SOGGA11 run on SrAg2Al3 (space group P6/mmm, No. 191) finished: mean density of states in a window of roughly ±0.4 eV centred on E_F = 0.286 states/eV per atom
DFT (LDA) run on Li5Tl2 (space group R-3m, No. 166) finished: mean density of states in a window of roughly ±0.4 eV centred on E_F = 0.355 states/eV per atom
DFT (PBEsol) run on TiFeIrGa (space group F-43m, No. 216), Ru atom occupying an Ir lattice site, 1 out of 8 finished: mean density of states in a window of roughly ±0.4 eV centred on E_F = 0.398 states/eV per atom
DFT (r2SCAN) run on Zr5Sn3C (space group P63/mcm, No. 193), Pb atom occupying a Sn lattice site, 1 out of 12 finished: mean density of states in a window of roughly ±0.4 eV centred on E_F = 0.521 states/eV per atom
HSEsol run on Ca2AgZn4Ge3 (space group P-4m2, No. 115), neutral vacancy on the Ca sublattice, 30 atoms/cell finished: mean density of states in a window of roughly ±0.4 eV centred on E_F = 0.248 states/eV per atom
vdW-DF2 run on Zr2PtGe2 (space group P4/mbm, No. 127) (remark: doubtful: the average over energy may be far from the value at the Fermi level itself, and can even change the other way) finished: mean density of states in a window of roughly ±0.4 eV centred on E_F = 0.509 states/eV per atom
mBEEF run on CrB-type tantalum monoboride, Cl atom occupying a B lattice site, Cl doping level: 25% finished: mean density of states in a window of roughly ±0.4 eV centred on E_F = 0.338 states/eV per atom
HSEsol run on MoPd2 (space group I4/mmm, No. 139), neutral vacancy on the Pd sublattice, 27 atoms/cell finished: mean density of states in a window of roughly ±0.4 eV centred on E_F = 0.590 states/eV per atom
hybrid DFT (HSE06) run on Au4In4Bi3Sb (space group Cm, No. 8), neutral native In interstitial, 36 atoms/cell finished: mean density of states in a window of roughly ±0.4 eV centred on E_F = 0.361 states/eV per atom
hybrid DFT (HSE06) run on PtMn (space group P4/mmm), Ta substituting for Mn, 1 in 16 (remark: doubtful: the run may have ended in a false, metastable or unconverged electronic or spin state) finished: mean density of states in a window of roughly ±0.4 eV centred on E_F = 0.270 states/eV per atom
GAM run on Ta2CuAl5 (space group P4/mmm) finished: mean density of states in a window of roughly ±0.4 eV centred on E_F = 0.492 states/eV per atom
hybrid DFT (HSE06) run on W2Rh3Co3 (space group P-6m2, No. 187), neutral vacancy on the Rh sublattice, 24 atoms/cell finished: mean density of states in a window of roughly ±0.4 eV centred on E_F = 0.442 states/eV per atom, spin polarization around the Fermi energy = 0.83 %, total spin moment per cell = 12.86 μ_B, largest single-site spin moment (m_max) = 1.937 μ_B
DFT (LDA) run on Ti3AlC (space group Pm-3m), Br substituting for C, 14.3% Br finished: mean density of states in a window of roughly ±0.4 eV centred on E_F = 0.862 states/eV per atom
DFT (LDA) run on PtPd8Zn2 (space group C2/m, No. 12) finished: mean density of states in a window of roughly ±0.4 eV centred on E_F = 1.003 states/eV per atom
hybrid DFT (HSE06) run on Sc2Co3Ga (space group R-3m, No. 166), Zr atom occupying a Sc lattice site, 1 out of 8 finished: mean density of states in a window of roughly ±0.4 eV centred on E_F = 0.500 states/eV per atom
BEEF-vdW run on Ta16V2N9 (space group Cm, No. 8), large pair separation finished: mean density of states in a window of roughly ±0.4 eV centred on E_F = 0.422 states/eV per atom